formula & space group & system & theory & result \\
\hline
Ta2Si3C4Ge & I-4m2 & -3% biaxial strain in the (110) plane & DFT (PBEsol) & lowest ω$_{opt}$(Γ) (< 0 if imaginary) 42.21 1/cm \\
TaPd$_2$Al & #123 & - & DFT (r2SCAN) & lowest ω$_{opt}$(Γ) (< 0 if imaginary) 115.6 1/cm \\
TaFeNiAl & #216 & constrained to the TaFeIrAl lattice & PET-OMat-S (machine-learned potential) & lowest ω$_{opt}$(Γ) (< 0 if imaginary) 149.1 1/cm \\
MgYAu2Zn2 & P-3m1 & - & hybrid DFT (HSE06) & lowest ω$_{opt}$(Γ) (< 0 if imaginary) 60.24 1/cm \\
Ga$_2$S$_2$Te & #109 & - & DFT (PBEsol) & lowest ω$_{opt}$(Γ) (< 0 if imaginary) 46.91 1/cm; mean clamped-ion dielectric constant 6.819; mean long-wavelength refractive index 2.611; birefringence (n$_e$ − n$_o$) -0.093 \\
LuBi2O4Cl & P4/mmm & - & DFT (r2SCAN) & lowest ω$_{opt}$(Γ) (< 0 if imaginary) 57.94 1/cm \\
BaPdSnSi$_2$ & #107 & under +3% shear between [001] and [110] & MACE-MPA-0 (machine-learned potential) & lowest ω$_{opt}$(Γ) (< 0 if imaginary) 80.29 1/cm \\
RbAgS & #187 & - & DFT (r2SCAN) & lowest ω$_{opt}$(Γ) (< 0 if imaginary) 78.18 1/cm \\
Mg$_2$AgInSe$_4$ & #121 & under biaxial strain of +1.5% in the (100) plane & DFT (r2SCAN) & lowest ω$_{opt}$(Γ) (< 0 if imaginary) 46.78 1/cm; mean clamped-ion dielectric constant 5.602; mean long-wavelength refractive index 2.367 \\
BaPbGe$_2$O$_6$ & #225 & - & DFT (r2SCAN) & lowest ω$_{opt}$(Γ) (< 0 if imaginary) 52.00 1/cm \\
Bi$_2$LuO$_4$F & #12 & - & r2SCAN+D3(BJ)-ATM & lowest ω$_{opt}$(Γ) (< 0 if imaginary) 60.88 1/cm; mean clamped-ion dielectric constant 5.236; mean long-wavelength refractive index 2.288 \\
Sc$_4$Se$_3$SCl$_4$ & #42 & under biaxial strain of +2% in the (001) plane & SevenNet-l3i5+D3(BJ) (machine-learned potential) & lowest ω$_{opt}$(Γ) (< 0 if imaginary) 72.17 1/cm \\
Rb$_2$ZrCl$_4$Br$_2$ & #87 & - & DFT (LDA) & lowest ω$_{opt}$(Γ) (< 0 if imaginary) 37.02 1/cm \\
Li2MgBr4 & Cmmm & +2.25% shear strain between [100] and [001] & hybrid DFT (HSE06) & lowest ω$_{opt}$(Γ) (< 0 if imaginary) 60.14 1/cm \\
CsRbS & #131 & - & DFT (PBEsol) & lowest ω$_{opt}$(Γ) (< 0 if imaginary) 39.77 1/cm; mean clamped-ion dielectric constant 3.471; mean long-wavelength refractive index 1.863 \\
K3Ta2AsO9 & P-3m1 & - & r2SCAN+D3(BJ)-ATM & lowest ω$_{opt}$(Γ) (< 0 if imaginary) 164.2 1/cm; mean clamped-ion dielectric constant 4.657; mean long-wavelength refractive index 2.158; birefringence (n$_e$ − n$_o$) -0.004 \\